First-principles data

| Formula | Case | Method | Remark | Result |
|---|---|---|---|---|
| a-Ta2O5 (4.7 OH/nm²) | reaction Ru(tmm)(CO)3 → Ru(tmm)(CO)2* + CO (Ru(tmm)(CO)3 = tricarbonyl(trimethylenemethane)ruthenium) at a full inhibitor layer of acetic acid (bound by AcOH + OH* → C2H3O2* + H2O; 3.9 per nm²), 1.27 nm² cell | HSE06-D3(BJ)//r2SCAN+rVV10 | not checked against measurements; one patch of a glass that a learned potential made; the reference layer relaxed to a lower form; the separated products may be too high; the slab has a lower form | reaction energy (from the separated reactants to the separated products) 0.51 eV |
| the reaction ScCp2Cl* + AlH3* → ScCp2* + AlH3Cl* on Al/Sc-terminated Al3Sc(111) | - | r2SCAN+rVV10//rev-vdW-DF2 | this method puts whole depositions too far uphill | reaction energy (each species adsorbed separately) 0.46 eV |
| bare W(110) | reaction Hf(NMe2)4 → Hf(NMe2)3* + NMe2* (Hf(NMe2)4 = tetrakis(dimethylamido)hafnium) at a full inhibitor layer of trichloro(propyl)silane (bound by Si(nPr)Cl3 → SiC3H7* + 3 Cl*; 1.3 per nm²), 1.48 nm² cell | rev-vdW-DF2//r2SCAN+rVV10 | not checked against measurements; the inhibitors move aside, over an unknown barrier | reaction energy (from the separated reactants to the adsorbed products) -1.70 eV |
| the reaction SiH3OH* → SiH2OH* + H* on Ru/Si-terminated CsCl-type RuSi(110) | - | optB88-vdW//rev-vdW-DF2 | not checked against measurements | reaction energy (each species adsorbed separately) -0.01 eV |
| amorphous Si3N4 with 4.3 NH2 and 4.3 NH per nm² | reaction [C6H4N3]* + Mo(CO)6 → [C6H4N3]Mo(CO)5* + CO at a full inhibitor layer of benzotriazole (bound by benzotriazole + NH2* → C6H4N3* + NH3; 3.4 per nm²), less one molecule per cell,, 1.16 nm² cell | optB88-vdW//r2SCAN+rVV10 | not checked against measurements; its edge-sharing tetrahedra may be unusually reactive; one patch of a glass that a learned potential made; the slab has a lower form | reaction energy (from the separated reactants to the adsorbed products) 0.07 eV |
| the reaction Al(CH3CH(CH2)CH3)2F* → Al(CH3CH(CH2)CH3)F* + CH3CH(CH2)CH3* on Al/Ni-terminated NiAl(110) | - | optB88-vdW//rev-vdW-DF2 | this method puts whole depositions too far uphill | reaction energy (each species adsorbed separately) 0.33 eV |
| clean Si(001)-(2×1) surface | reaction SiH3CH3(g) → SiH2CH3* + H* (dissociative adsorption) at neighbouring atoms of two dimers in one row (bare Ge and bare Ge), 2.36 nm² cell | rev-vdW-DF2//r2SCAN+rVV10 | not checked against measurements; a state with two lone dangling bonds may have a lower, spin-polarized form | reaction energy (from the separated reactants to the product) -1.15 eV |
| methylated amorphous SiO2 with 2.8 Si-CH3/nm² and 1.4 OH/nm² (model of SiOCH) | reaction [C4H12NSi]* + CoCp(CO)2 → [C4H12NSi]Co(C5H5)(CO)* + CO (CoCp(CO)2 = dicarbonyl(cyclopentadienyl)cobalt) at a full inhibitor layer of bis(dimethylamino)dimethylsilane (bound by SiMe2(NMe2)2 + H* → SiC4H12N* + C2H7N; 0.7 per nm²), 1.45 nm² cell | HSE06-D3(BJ)//r2SCAN+rVV10 | not checked against measurements; one patch of a glass that a learned potential made; the slab may have a lower form | reaction energy (from the separated reactants to the adsorbed products) 0.99 eV; reaction energy (from the separated reactants to the separated products) 1.01 eV |
| IrCl(CO)3(ads) → Ir(CO)3(ads) + Cl(ads) on Si-terminated IrSi(011) (axes b < a < c) | - | RPBE//rev-vdW-DF2 | this method puts whole depositions too far uphill | reaction energy (each species adsorbed separately) -0.76 eV |
| reaction hfac* + O* → CF3C(O)CC(CF3)O* + OH* on Cu(111) | hfac: hexafluoroacetylacetonate | rev-vdW-DF2 | not checked against measurements | reaction energy (each species adsorbed separately) -0.19 eV |
| amorphous TiO2 with 4.1 OH per nm² | reaction O-H* + HfCl4 → O-HfCl3* + HCl at a full inhibitor layer of trimethoxy(propyl)silane (bound by Si(nPr)(OMe)3 + H* → SiC5H13O2* + CH4O; 2.0 per nm²), 1.46 nm² cell | HSE06-D3(BJ)//r2SCAN+rVV10 | not checked against measurements; one patch of a glass that a learned potential made | reaction energy (from the separated reactants to the separated products) -1.24 eV |
| splitting of a C6 chain into CCCC and C2 (all adsorbed) on the (211) face of iridium | chain-C6: a chain of bare carbon atoms | rev-vdW-DF2 | not checked against measurements | reaction energy (each species adsorbed separately) -0.86 eV |
| the reaction Al(CH3CH(CH2)CH3)3Br* → Al(CH3CH(CH2)CH3)3* + Br* on Al-terminated γ-TiAl(110) | - | RPBE//rev-vdW-DF2 | this method puts whole depositions too far uphill | reaction energy (each species adsorbed separately) 0.39 eV |
| surface decomposition of TiF4* to TiF3* + F* on the Al termination of Al3Ti(110) | - | RPBE//rev-vdW-DF2 | this method puts whole depositions too far uphill | reaction energy (each species adsorbed separately) 0.75 eV |
| TaNBr4* + HBr* formation from Ta(HBr)NBr4* on the (10-11) plane of ε-TaN with a terminating N layer | - | RPBE//rev-vdW-DF2 | this method puts whole depositions too far uphill | reaction energy (each species adsorbed separately) -1.68 eV |
| loss of one N atom from adsorbed CH3N to the Mo(110) surface, leaving CH3* and N* | - | rev-vdW-DF2 | not checked against measurements | reaction energy (each species adsorbed separately) -0.49 eV |
| the reaction SiH4* + Br* → SiH3* + HBr* on Si-terminated NbSi2(10-12) | - | RPBE//rev-vdW-DF2 | not checked against measurements | reaction energy (each species adsorbed separately) 0.99 eV |
| scission of surface-bound Ti(NH)I4 into surface-bound TiI4 and NH on the N/Ti termination of TiN(100) | - | rev-vdW-DF2 | this method puts whole depositions too far uphill; an adsorbed state has a lower form, perhaps behind a barrier | reaction energy (each species adsorbed separately) 2.30 eV |
| otherwise uncovered (11-20) surface of GaN | reaction CH3* + H* → CH4(g) (recombinative desorption) at two bonded surface atoms (Ga-CH3 and N-H), 1.14 nm² cell | RPBE//r2SCAN+rVV10 | not checked against measurements | reaction energy (to the separated products) 0.35 eV; reaction energy (to the adsorbed products, before desorption) 0.52 eV; desorption energy of the gaseous product -0.17 eV |
| CH2CHC* → CHCHC* + H* on the Ni/Si-terminated NiSi(010) surface (lattice parameters b < a < c) | - | optB88-vdW//rev-vdW-DF2 | not checked against measurements | reaction energy (each species adsorbed separately) 0.18 eV |
| the reaction Mo((CH3)3CNH2)((CH3)3CN)(NH2)* → Mo((CH3)3CN)(NH2)* + (CH3)3CNH2* on Mo/N-terminated β-Mo2N(001) | - | rev-vdW-DF2 | this method puts whole depositions too far uphill; the program warned about an electronic state | reaction energy (each species adsorbed separately) -0.53 eV |
| FSG (SiOF) with 7 at.% F (modeled as Si36F8O68) | reaction Si-F + HF → Si-F + HF of one molecule with one Si-F bond, mean over 3 typical bonds | r2SCAN+rVV10 | this method missed its lab check on reaction energies; the glass is a bond-switching model; an exchange, so it measures only a rearrangement of the glass | reaction energy (from the free gas and the empty glass, with the by-product removed to the gas, negative if favourable) 0.00 eV |
| the reaction CHCCHCHC* → CCHCHC* + CH* on Rh(111) | - | optB88-vdW//rev-vdW-DF2 | not checked against measurements | reaction energy (each species adsorbed separately) -0.27 eV |
| a-Al2O3 (7.2 OH/nm²) | reaction triazole → C2H2N3* + H* (by N-H scission; triazole = 1,2,4-triazole), 1.11 nm² cell | ωB97M-V//r2SCAN+rVV10 | not checked against measurements; one patch of a glass that a learned potential made; other bonds change too; the slab has a lower form | reaction energy (from the separated reactants to the adsorbed products) -1.10 eV |